DFT results

Compound & Space group & Case & observed & Functional & Result \\
\hline
SnRu₂Sc₃Cs & I4/mmm, No. 139 & - & - & r²SCAN & density 5.56 g/cm³; energy above competing phases 69 meV/atom; cohesive energy 4.58 eV/atom; states at Fermi level 0.58 per eV per atom \\
Al₂Co₃Fe & P-3m1, No. 164 & - & - & r²SCAN & density 7.01 g/cm³; energy above competing phases 26 meV/atom; cohesive energy 4.75 eV/atom; states at Fermi level 0.34 per eV per atom \\
GaHf₃C & Cmcm, No. 63 & - & - & r²SCAN & shear modulus 111 GPa; Young's modulus 269 GPa \\
ReMo₂Ti₂ScCu₁₂Cs₆Te₈Se₁₂S₄ & C2, No. 5 & - & - & r²SCAN & density 4.54 g/cm³; energy above competing phases 104 meV/atom; cohesive energy 3.70 eV/atom \\
Lu₇TlGe₄O₂₀ & P1, No. 1 & (1 1 0) slab & - & r²SCAN & surface energy 1.1 J/m2 \\
Zn₆BiIO₁₂ & R-3, No. 148 & - & - & first-order quasi-harmonic phonons in HSE06 (with r2SCAN's k-mesh correction) & volume at 300 K with vibrations by HSE06 11.93 Å³ per atom; share of the positive part of the expansion at 300 K that modes with a negative Grüneisen parameter cancel, by HSE06 3 % \\
Cd₂Cu₄MnTi₆ & I4/mmm, No. 139 & - & - & r²SCAN & shear modulus 55 GPa; Young's modulus 145 GPa \\
TcVNiO₇ & P-3, No. 147 & - & - & r2SCAN+U+rVV10 & shear modulus 40 GPa; Young's modulus 98 GPa \\
Ti₂PSe₂ & R-3m, No. 166 & - & - & r²SCAN & formation energy -1.3 eV/atom \\
ordered Mg₀.₅Hg₀.₅Te & R3m, No. 160 & - & - & r2SCAN+rVV10 & theoretical least direct gap 0.63 eV \\
In₄Cd₄Pd₄IrLi₃ & P4/mmm, No. 123 & - & - & r2SCAN+rVV10 & formation energy -0.4 eV/atom \\
HgCdZnS₃HCl & Pm, No. 6 & - & - & HSE06+D3 & theoretical band gap 2.5 eV \\
PdSe (palladium(II) selenide) & P4₂/m, No. 84 & (2 1 0) slab & - & r²SCAN & adsorption energy of whole CH4 in r2SCAN -0.12 eV \\
In₈Sc₇MgTe₁₆ & C2/m, No. 12 & - & - & r²SCAN & magnetic moment 0.0 μB/atom \\
ZnAg₁₅SiP₁₅N₃₂ & I-4, No. 82 & - & - & GGA-PBEsol & bulk modulus 198 GPa \\
YScO3 & Pnma & - & density 4.931 g/cm³ (perovskite, from unit-cell volume) & HSE06 & theoretical least direct gap 6.37 eV; density 4.95 g/cm³; energy above competing phases 30 meV/atom \\
CsPd2Pt4Si4 & I4/mmm & - & - & r²SCAN & volume 19 Å³/atom \\
SnRu₂P₂ & I4/mmm, No. 139 & - & - & r2SCAN+rVV10 & magnetic moment 0.0 μB/atom \\
WV₂BaO₆ & Amm2, No. 38 & - & - & r²SCAN & volume 13 Å³/atom \\
MgPb₃Se₄ & R-3m, No. 166 & - & - & an optimally tuned hybrid (PBE-based) & tuned share of exact exchange at short range 23.5 %; spread of the Wannier function that it's tuned on 5.03 Å² \\
KNa10Al11O22 & Cm & - & - & r²SCAN & volume 12 Å³/atom \\
Ni4ZnGa3 & Cmmm & - & - & r²SCAN & magnetic moment 0.0 μB/atom \\
Sr5Cr2N6 & C2/c & - & - & HSE06 & theoretical band gap 1.4 eV \\
GaAl4N5 & P21 & (10-2) surface & - & r2SCAN+rVV10 & surface energy 2.6 J/m2 \\